{"compound": "Hf0.5Zr0.5O2 in the tetragonal P42/nmc phase with 6.25% titanium substitution on the cation sublattice", "system": "in-plane lattice fixed to the polar phase's (111) plane at 0% biaxial strain, most stable orientation of this phase, one Hf15Zr15Ti2O64 special quasirandom structure", "method": "r2SCAN+rVV10", "remark": "this method missed its lab check", "energy relative to the polar orthorhombic Pca2_1 film [meV per formula unit]": 38.4}
{"compound": "Si-alloyed polar Pca2₁ ZrO2 with Si on 6.25% of cation sites", "system": "in-plane lattice fixed to the polar phase's (001) plane at -1% biaxial strain, most stable orientation of this phase, one Zr30Si2O64 special quasirandom structure", "method": "HSE06 on r2SCAN+rVV10 geometries", "remark": "not checked against measurements", "energy relative to the polar orthorhombic Pca2_1 film [meV per formula unit]": 0.0}
{"compound": "polar orthorhombic HfO2 (space group Pca2₁)", "system": "εxx = εyy = +2% referred to the polar phase's (001) plane, this phase's own lowest-energy orientation", "method": "r2SCAN", "remark": "not checked against measurements", "energy relative to the polar orthorhombic Pca2_1 film [meV per formula unit]": -13.3}
{"compound": "barium-doped HfO2 in the polar Pca2_1 phase, Ba on 3.12% of cation sites with compensating V_O on 1.56% of O sites", "system": "in-plane lattice fixed to the polar phase's (111) plane at -3% biaxial strain, most stable orientation of this phase, one Hf31BaO63 special quasirandom structure", "method": "LDA", "remark": "not checked against measurements", "energy relative to the polar orthorhombic Pca2_1 film [meV per formula unit]": 0.0}
{"compound": "Ce:HfO2 in the antipolar Pbca phase, 6.25 cation% Ce", "system": "in-plane lattice fixed to the polar phase's (001) plane at 0% biaxial strain, most stable orientation of this phase, one Hf30Ce2O64 special quasirandom structure", "method": "r2SCAN", "remark": "not checked against measurements", "energy relative to the polar orthorhombic Pca2_1 film [meV per formula unit]": -9.2}
{"compound": "tetragonal (P42/nmc) Hf0.5Zr0.5O2 with Ce on 6.25% of the cation sites", "system": "clamped to the polar phase's (111) plane at +1% biaxial strain, in its own lowest orientation, one quasi-random Hf15Zr15Ce2O64 cell", "method": "LDA", "remark": "the same calculation in r2SCAN+rVV10 missed its lab check", "energy relative to the polar orthorhombic Pca2_1 film [meV per formula unit]": 25.3}
{"compound": "monoclinic ZrO2 (P21/c) alloyed with Ce at 6.25% of the metal sites", "system": "in-plane lattice fixed to the polar phase's (001) plane at +1% biaxial strain, most stable orientation of this phase, one Zr30Ce2O64 special quasirandom structure", "method": "HSE06 on r2SCAN+rVV10 geometries", "remark": "not checked against measurements", "energy relative to the polar orthorhombic Pca2_1 film [meV per formula unit]": -44.3}
{"compound": "aluminum-doped Hf0.5Zr0.5O2 in the polar Pca2_1 phase, Al on 6.25% of cation sites with compensating V_O on 1.56% of O sites", "system": "in-plane lattice fixed to the polar phase's (111) plane at 0% biaxial strain, most stable orientation of this phase, one Hf15Zr15Al2O63 special quasirandom structure", "method": "LDA", "remark": "not checked against measurements", "energy relative to the polar orthorhombic Pca2_1 film [meV per formula unit]": 0.0}
{"compound": "gadolinium-doped Hf0.5Zr0.5O2 in the polar Pca2_1 phase, Gd on 6.25% of cation sites with compensating V_O on 1.56% of O sites", "system": "in-plane lattice fixed to the polar phase's (111) plane at -1% biaxial strain, most stable orientation of this phase, one Hf15Zr15Gd2O63 special quasirandom structure", "method": "r2SCAN", "remark": "not checked against measurements", "energy relative to the polar orthorhombic Pca2_1 film [meV per formula unit]": 0.0}
{"compound": "polar orthorhombic (Pca21) ZrO2 with Y on 6.25% of the cation sites and compensating vacancies on 1.56% of the O sites", "system": "clamped to the polar phase's (111) plane at -2% biaxial strain, in its own lowest orientation, one quasi-random Zr30Y2O63 cell", "method": "LDA", "remark": "not checked against measurements", "energy relative to the polar orthorhombic Pca2_1 film [meV per formula unit]": -0.6}
{"compound": "Sr-doped antipolar orthorhombic Pbca HfO2 with 3.12% Sr on the cation sites and 1.56% charge-compensating O vacancies on the O sites", "system": "in-plane lattice fixed to the polar phase's (001) plane at 0% biaxial strain, most stable orientation of this phase, one Hf31SrO63 special quasirandom structure", "method": "r2SCAN+rVV10", "remark": "not checked against measurements", "energy relative to the polar orthorhombic Pca2_1 film [meV per formula unit]": -18.3}
{"compound": "Ti-alloyed polar Pca2₁ HfO2 with Ti on 6.25% of cation sites", "system": "in-plane lattice fixed to the polar phase's (111) plane at +1% biaxial strain, most stable orientation of this phase, one Hf30Ti2O64 special quasirandom structure", "method": "PBEsol", "remark": "not checked against measurements", "energy relative to the polar orthorhombic Pca2_1 film [meV per formula unit]": 0.0}
{"compound": "Y-doped antipolar orthorhombic Pbca Hf0.5Zr0.5O2 with 6.25% Y on the cation sites and 1.56% charge-compensating O vacancies on the O sites", "system": "in-plane lattice fixed to the polar phase's (111) plane at -3% biaxial strain, most stable orientation of this phase, one Hf15Zr15Y2O63 special quasirandom structure", "method": "r2SCAN", "remark": "not checked against measurements", "energy relative to the polar orthorhombic Pca2_1 film [meV per formula unit]": -8.9}
{"compound": "Sc-doped antipolar orthorhombic Pbca Hf0.5Zr0.5O2 with 6.25% Sc on the cation sites and 1.56% charge-compensating O vacancies on the O sites", "system": "in-plane lattice fixed to the polar phase's (111) plane at +2% biaxial strain, most stable orientation of this phase, one Hf15Zr15Sc2O63 special quasirandom structure", "method": "HSE06 on r2SCAN+rVV10 geometries", "remark": "not checked against measurements", "energy relative to the polar orthorhombic Pca2_1 film [meV per formula unit]": -0.1}
{"compound": "lanthanum-doped Hf0.5Zr0.5O2 in the polar Pca2_1 phase, La on 6.25% of cation sites with compensating V_O on 1.56% of O sites", "system": "in-plane lattice fixed to the polar phase's (111) plane at -1% biaxial strain, most stable orientation of this phase, one Hf15Zr15La2O63 special quasirandom structure", "method": "LDA", "remark": "not checked against measurements", "energy relative to the polar orthorhombic Pca2_1 film [meV per formula unit]": 0.0}
{"compound": "Ga-substituted m-phase Hf0.5Zr0.5O2 (P21/c) with a Ga cation fraction of 6.25% and a compensating O-vacancy fraction of 1.56%", "system": "in-plane lattice fixed to the polar phase's (001) plane at -2% biaxial strain, most stable orientation of this phase, one Hf15Zr15Ga2O63 special quasirandom structure", "method": "r2SCAN", "remark": "not checked against measurements", "energy relative to the polar orthorhombic Pca2_1 film [meV per formula unit]": -41.3}